Simulation summary

- YBi₃O₄Cl₄ (space group Pmm2, No. 25), (010)-oriented surface: HSE06, with the vacuum from r²SCAN+rVV10 HSE06 ionization potential 6.50 eV, HSE06 electron affinity 2.70 eV
- Na₂PdCl₆ (disodium hexachloropalladate) (space group P-31m, No. 162), (0001)-oriented surface: HSE06, with the vacuum from r²SCAN+rVV10 HSE06 ionization potential 8.75 eV, E_vac − E_CBM (HSE06, most stable face) 5.87 eV
- Zn₂HfTiN₄ (space group Pm, No. 6), (010)-oriented surface: HSE06, with the vacuum from r²SCAN+rVV10 HSE06 ionization potential 4.63 eV, E_vac − E_CBM (HSE06, most stable face) 1.99 eV
- UB₂O₆ (uranyl metaborate) (space group C2/c, No. 15), (001)-oriented surface: HSE06, with the vacuum from r²SCAN+rVV10 HSE06 ionization potential 9.31 eV, E_vac − E_CBM (HSE06, most stable face) 4.54 eV
- LiBiCr2O8 (space group C2), (101) surface: HSE06, with the vacuum from r²SCAN+rVV10 HSE06 ionization potential 8.60 eV, E_vac − E_CBM (HSE06, most stable face) 5.58 eV
- ilmenite sodium metabismuthate, (0001)-oriented surface: HSE06, with the vacuum from r²SCAN+rVV10 HSE06 ionization potential 6.86 eV, E_vac − E_CBM (HSE06, most stable face) 4.18 eV
- Li₄TiS₄ (space group I222, No. 23), (001)-oriented surface: HSE06, with the vacuum from r²SCAN+rVV10 HSE06 ionization potential 7.93 eV, E_vac − E_CBM (HSE06, most stable face) 5.87 eV
- Tl₂CuAlS₃ (space group Cm, No. 8), (20-3)-oriented surface: HSE06, with the vacuum from r²SCAN+rVV10 HSE06 ionization potential 4.89 eV, E_vac − E_CBM (HSE06, most stable face) 3.63 eV
- cadmium metagermanate ilmenite (space group R-3, No. 148), (0001)-oriented surface: HSE06, with the vacuum from r²SCAN HSE06 ionization potential 6.45 eV, HSE06 electron affinity 3.07 eV
- LiSbO₂ (space group C2/c, No. 15), (010)-oriented surface: HSE06, with the vacuum from r²SCAN+rVV10 HSE06 ionization potential 5.58 eV, E_vac − E_CBM (HSE06, most stable face) 2.81 eV
- PbSnO₃ (lead metastannate) (space group R-3, No. 148), (0001)-oriented surface: HSE06, with the vacuum from r²SCAN+rVV10 HSE06 ionization potential 5.53 eV, HSE06 electron affinity 1.41 eV
- WSI (space group F-43m, No. 216), (100)-oriented surface: HSE06, with the vacuum from r²SCAN+rVV10 HSE06 ionization potential 5.13 eV, E_vac − E_CBM (HSE06, most stable face) 2.98 eV
- calcite-type ScBO3 (space group R-3c), (10-14) surface: HSE06, with the vacuum from r²SCAN HSE06 ionization potential 8.43 eV, HSE06 electron affinity 2.13 eV
- Cd₂Ga₂S₅ (space group C2, No. 5), (101)-oriented surface: HSE06, with the vacuum from r²SCAN+rVV10 HSE06 ionization potential 7.07 eV, E_vac − E_CBM (HSE06, most stable face) 4.11 eV
- TlBiP₂S₆ (space group P2₁, No. 4), (10-1)-oriented surface: HSE06, with the vacuum from r²SCAN+rVV10 HSE06 ionization potential 6.28 eV, E_vac − E_CBM (HSE06, most stable face) 3.60 eV
- LaBi₃O₄I₄ (space group Amm2, No. 38), (010)-oriented surface: HSE06, with the vacuum from r²SCAN+rVV10 HSE06 ionization potential 6.12 eV, HSE06 electron affinity 3.62 eV
- TlAlSi2As4 (space group Ima2), (100) surface: HSE06, with the vacuum from r²SCAN+rVV10 HSE06 ionization potential 4.57 eV, E_vac − E_CBM (HSE06, most stable face) 3.20 eV
- SrCrO4 (space group I41/amd), (100) surface: HSE06, with the vacuum from r²SCAN+rVV10 HSE06 ionization potential 8.33 eV, HSE06 electron affinity 4.48 eV
- YBiO₂S (space group P3m1, No. 156), (11-20)-oriented surface, against: water: HSE06, with the vacuum from r²SCAN+rVV10 HSE06 ionization potential 4.90 eV, HSE06 electron affinity 1.57 eV
- wurtzite zinc telluride (space group P6₃mc, No. 186), (10-10)-oriented surface: HSE06, with the vacuum from r²SCAN+rVV10 HSE06 ionization potential 5.62 eV, HSE06 electron affinity 3.29 eV [experiment: ZnTe (F-43m): ionisation energy = 5.79 eV; ZnTe (zincblende, F-43m): electron affinity = 3.53 eV]
- InCrO₄Cl (space group P4/n, No. 85), (001)-oriented surface: HSE06, with the vacuum from r²SCAN+rVV10 HSE06 ionization potential 9.14 eV, HSE06 electron affinity 5.61 eV
- PbMg(BO3)2 (space group R-3), (10-14) surface: HSE06, with the vacuum from r²SCAN+rVV10 HSE06 ionization potential 8.80 eV, HSE06 electron affinity 5.13 eV
- ilmenite magnesium metastannate, (0001)-oriented surface: HSE06, with the vacuum from r²SCAN+rVV10 HSE06 ionization potential 6.92 eV, HSE06 electron affinity 2.35 eV
- SrSn₂Br₆ (space group C2/m, No. 12), (201)-oriented surface: HSE06, with the vacuum from r²SCAN+rVV10 HSE06 ionization potential 7.18 eV, HSE06 electron affinity 3.70 eV